DFT results

## AgIn<sub>5</sub>Ti<sub>6</sub> (Cmmm)
r2SCAN meta-GGA results
ρ × λ (worst axis): 81.7 ×10⁻¹⁶ Ω m²

## AlGaNi<sub>2</sub> (P4/mmm)
r2SCAN meta-GGA results
ρ × λ (worst axis): 7.84 ×10⁻¹⁶ Ω m²